LiNbO3-type zinc metatitanate, [1-100] axis strained by +1.6%, remaining dimensions unchanged; r2SCAN (remark: without LO-TO splitting); highest zone-center phonon frequency 770 cm⁻¹
TaTiW6 (P4/mmm); PBEsol (remark: without LO-TO splitting); highest zone-center phonon frequency 305 cm⁻¹
Si2CN4 (Aea2), -2.4% uniaxial strain along [100]; PET-MAD-S 1.6 (machine-learned potential) (remark: without LO-TO splitting); highest zone-center phonon frequency 2269 cm⁻¹
NaBC (P63/mmc), +1.5% (0001) biaxial strain; r2SCAN (remark: without LO-TO splitting); highest zone-center phonon frequency 1005 cm⁻¹
Al4NPAs2 (P-42m), biaxially strained by +2% in the (001) plane, cell otherwise fixed; HSE06 (remark: without LO-TO splitting); highest zone-center phonon frequency 476 cm⁻¹
Ti2ZrRh (P4/mmm); PET-OMat-S (machine-learned potential) (remark: without LO-TO splitting); highest zone-center phonon frequency 241 cm⁻¹
MgGa2GeN4 (Pmm2); PET-MAD-S 1.6 (machine-learned potential) (remark: without LO-TO splitting); highest zone-center phonon frequency 774 cm⁻¹
selenium(IV) oxide (C2/c); rev-vdW-DF2 (remark: without LO-TO splitting); highest zone-center phonon frequency 707 cm⁻¹
DyIrSi3 (I4mm); r2SCAN (remark: without LO-TO splitting); highest zone-center phonon frequency 417 cm⁻¹
Mg2CdSn2Te5 (R3m), on the lattice of Mg2CdZn2Te5; r2SCAN (remark: without LO-TO splitting); highest zone-center phonon frequency 332 cm⁻¹
In5AlSb3As3 (P3m1); r2SCAN (remark: without LO-TO splitting); highest zone-center phonon frequency 345 cm⁻¹
HfRu2B2 (I4/mmm), at 8 GPa; r2SCAN (remark: without LO-TO splitting); highest zone-center phonon frequency 580 cm⁻¹
Zr4NiCu (Cmmm); PBEsol (remark: without LO-TO splitting); highest zone-center phonon frequency 219 cm⁻¹
CuAgB2S2Se2 (C2), +1.6% biaxial strain in the (010) plane; r2SCAN (remark: without LO-TO splitting); highest zone-center phonon frequency 641 cm⁻¹
Cu4AlGaS6 (Cm), +1.2% biaxial strain in the (001) plane; PET-OMAD-S (machine-learned potential) (remark: without LO-TO splitting); highest zone-center phonon frequency 422 cm⁻¹
Ti4Ga3Si5 (Cm); PBEsol (remark: without LO-TO splitting); highest zone-center phonon frequency 386 cm⁻¹
IrRhCuGa (F-43m); HSE06 (remark: without LO-TO splitting); highest zone-center phonon frequency 235 cm⁻¹
rocksalt tantalum monocarbide (Fm-3m), [111] axis strained by +3%, remaining dimensions unchanged; HSE06 (remark: without LO-TO splitting); highest zone-center phonon frequency 542 cm⁻¹
CaMgGe (F-43m); r2SCAN (remark: without LO-TO splitting); highest zone-center phonon frequency 229 cm⁻¹
Ca4N2ClI (R-3m); r²SCAN+D4 (remark: without LO-TO splitting); highest zone-center phonon frequency 496 cm⁻¹
BaCa4Cd (P4/mmm), +3% biaxial strain in the (001) plane; r2SCAN (remark: without LO-TO splitting); highest zone-center phonon frequency 175 cm⁻¹
wurtzite MgSe (P63mc), +1.5% uniaxial strain along [1-100]; PBEsol (remark: without LO-TO splitting); highest zone-center phonon frequency 285 cm⁻¹
Hf3RuCN3 (Pm-3m), on the lattice of Hf3ZrCN3; MACE-MPA-0 (machine-learned potential) (remark: without LO-TO splitting); highest zone-center phonon frequency 410 cm⁻¹
Bi2S2Se (R-3m), uniaxial strain ε = +0.8% along [1-100]; HSE06+D3(BJ) (remark: without LO-TO splitting); highest zone-center phonon frequency 272 cm⁻¹
TiPtPd2 (Cmcm); PBEsol (remark: without LO-TO splitting); highest zone-center phonon frequency 233 cm⁻¹
Nb6Ga2C (P4/mmm); r2SCAN (remark: without LO-TO splitting); highest zone-center phonon frequency 693 cm⁻¹
LaNi3Cu2 (P6/mmm); HSE06 (remark: without LO-TO splitting); highest zone-center phonon frequency 284 cm⁻¹
K2Na2SnO4 (C2/m), cell parameters taken from K2Na2PbO4; SevenNet-l3i5+D3(BJ) (machine-learned potential) (remark: without LO-TO splitting); highest zone-center phonon frequency 480 cm⁻¹
Ba3Cu2O5 (Immm); CHGNet 0.3.0 (machine-learned potential) (remark: without LO-TO splitting); highest zone-center phonon frequency 432 cm⁻¹
GaIn3As4 (P2/m); PBEsol (remark: without LO-TO splitting); highest zone-center phonon frequency 189 cm⁻¹
CsH2N (Cm); vdW-DF2 (remark: without LO-TO splitting); highest zone-center phonon frequency 3292 cm⁻¹
MnCd3O4 (Pmmm), cell parameters taken from MgCd3O4; r2SCAN (remark: without LO-TO splitting); highest zone-center phonon frequency 478 cm⁻¹